First-principles data

When Mn migration by the vacancy mechanism in hcp Ru [P63/mmc] (path: the lowest for long-range travel, on Ru's site, paired with a vacancy of Ru) is calculated with PBEsol (remark: a rival form or path lies close; it may have changed its form; this method missed its lab check), the migration barrier E_m (ε_biaxial = -2%, (001) plane) is 2.137 eV and the migration barrier E_m (ε_biaxial = +2%, (001) plane) is 1.894 eV. We ran r²SCAN on interstitial Cl diffusion in anatase titania [I4₁/amd, tetragonal] (path: the lowest for long-range travel within one plane, charge +1) (remark: a rival form or path lies close; it may have changed its form; not checked against measurements) and found that its migration barrier E_m (ε_biaxial = -2%, (001) plane) is 0.969 eV. When interstitial Hf diffusion in zinc(II) oxide (path: the lowest for long-range travel within one plane, charge +4) is calculated with r²SCAN (remark: it may have changed its form; not checked against measurements), the migration barrier E_m (ε_biaxial = -2%, (001) plane) is 1.676 eV. When interstitial Cr diffusion in aluminum nitride (path: the lowest for long-range travel within one plane, charge 0) is calculated with r²SCAN (remark: a change of spin could lower the barrier; the supercell may bias an open shell's anisotropy; it may have changed its form; not checked against measurements), the migration barrier E_m (ε_biaxial = -2%, (001) plane) is 0.873 eV. When interstitial Zn diffusion in hexagonal lanthana (path: the lowest for long-range travel within one plane, charge 0) is calculated with r²SCAN (remark: it may have changed its form; not checked against measurements), the migration barrier E_m (ε_biaxial = -2%, (001) plane) is 0.700 eV. We ran r²SCAN on N migration by the vacancy mechanism in alpha-quartz GeO2 [P3121] (path: the lowest for long-range travel, on O's site, paired with a vacancy of O, charge -1) (remark: a rival form or path lies close; depends on the cell's size; it may have changed its form; not checked against measurements) and found that its migration barrier E_m (ε_biaxial = -2%, (001) plane) is 3.388 eV. We ran r²SCAN on interstitial K diffusion in gallium(III) nitride (path: the lowest for long-range travel within one plane, charge +1) (remark: a rival form or path lies close; it may have changed its form; not checked against measurements) and found that its migration barrier E_m (ε_biaxial = -2%, (001) plane) is 0.844 eV. When interstitial Pd diffusion in monoclinic ordered Hf₀.₅Zr₀.₅O₂ [Pc, monoclinic] (an ordered alloy, path: the lowest for long-range travel along one line, charge 0) is calculated with r²SCAN (remark: a rival form or path lies close; it may have changed its form; not checked against measurements), the migration barrier E_m (ε_biaxial = -2%, (001) plane) is 1.325 eV.